* V₂NiSi (P4/mmm, #123): SevenNet-l3i5 (machine-learned potential) (remark: doubtful: the cell is unstable against strain in DFT) elastic stiffness c44 93.16 GPa, Poisson's ratio from the Hill-averaged bulk and shear moduli 0.365
* SnCd₃Te₄ (I-42m, #121): r²SCAN average volume per atom 37.9 Å³ per atom
* YbHgSn (P6₃mc, #186): WC (remark: doubtful) electronic density of states near the Fermi level (within about 0.2 eV) 0.820 states/eV per atom
* Sc₃YAl₂N₆ (P-3m1, #164): WC (remark: doubtful: it includes the strain energy of another functional's geometry) ΔHf -1.96 eV/atom
* Zr₃Zn₂In (P4/mmm, #123): SOGGA average volume per atom 18.8 Å³ per atom
* InAlO₃ (R3m, #160): r²SCAN0 calculated smallest direct gap 5.298 eV
* MnFe₂Ni₃ (P2/m, #10): r²SCAN (remark: doubtful: it relaxed to a cell whose proportions differ from the given one's by over 8%) average volume per atom 11.6 Å³ per atom
* Ti5TaAl2C4 (P-3m1): GGA-PBEsol elastic stiffness c33 297.8 GPa, elastic stiffness c44 134.2 GPa, Poisson's ratio from the Hill-averaged bulk and shear moduli 0.200, longitudinal wave speed cL in a polycrystal 7.780 km s⁻¹, S-wave velocity of the polycrystalline material 4.767 km s⁻¹, Debye temperature derived from elastic moduli 673.5 K
* Au2SiS3 (Cc): optB88-vdW direction-averaged hole mass mh (harmonic mean) 0.654 m₀
* PdInNiSn₂ (P3m1, #156): optB86b-vdW average volume per atom 19.8 Å³ per atom
* CsH₂P (Cm, #8): HSE calculated smallest direct gap 2.959 eV
* Sr₂Ge (distrontium germanide) (Fm-3m, #225): GGA-PBEsol Poisson's ratio from the Hill-averaged bulk and shear moduli 0.251, longitudinal wave speed cL in a polycrystal 3.743 km s⁻¹, S-wave velocity of the polycrystalline material 2.158 km s⁻¹, Debye temperature derived from elastic moduli 215.7 K
* TiSn (P6₃/mmc, #194): HISS (remark: without LO-TO splitting) top zone-centre optical mode 280 cm⁻¹
* Y₂GeS (I-42d, #122), in the unit cell of In₂GeS: r²SCAN average nearest-neighbour interatomic distance 2.612 Å, average distance from the Y site to its 4 nearest neighbors 2.624 Å
* HgHfCl₆ (R-3, #148), under uniaxial strain of +1.5% in the [0001] direction: r²SCAN+D3(BJ)-ATM calculated smallest direct gap 2.562 eV
* Ir2Ni (P-3m1): DFT-LDA magnetic moment per atom 0.00 μB per atom
* Sr₂GeO₄ (strontium orthogermanate) (P2₁/c, #14): r²SCAN+D3(BJ) lowest optical phonon frequency at Γ (imaginary shown as negative) 65.88 cm⁻¹, mean high-frequency relative permittivity 3.232, static refractive index n(0) averaged over directions 1.798
* MgY₂ (P4/mmm, #123): r²SCAN calculated E_gap 0.00 eV
* RhAsTe (P2₁3, #198): r²SCAN+D3(BJ)-ATM (remark: without LO-TO splitting) top zone-centre optical mode 250 cm⁻¹
* CsK2AsO4 (I-42m), at 5 GPa: PET-OMAD-S (machine-learned potential) average volume per atom 17.8 Å³ per atom
* Mg2ZnI6 (C2/m): r²SCAN+D3(BJ) (remark: without LO-TO splitting) top zone-centre optical mode 253 cm⁻¹
* Zr₄AuSnC₂ (P-6m2, #187): GGA-PBEsol VRH shear modulus G 68.22 GPa, polycrystalline Young's modulus (Hill) 177.6 GPa, elastic stiffness c11 256.5 GPa, elastic stiffness c12 93.22 GPa, elastic stiffness c13 96.07 GPa, elastic stiffness c33 260.2 GPa
* Cd2HgS2Se (Imm2): r²SCAN CBM effective mass 0.08 m₀
* ScCu₂Si₂ (I4/mmm, #139): r²SCAN electronic density of states near the Fermi level (within about 0.2 eV) 0.209 states/eV per atom, orientationally averaged unscreened plasma frequency 4.519 eV, free-carrier plasma energy in the ab plane 4.682 eV, intraband plasma frequency ωp (E ∥ c) 4.174 eV, ρ × λ (directional average) 18.57 10⁻¹⁶ Ω m², ab-plane ρ × λ 18.44 10⁻¹⁶ Ω m²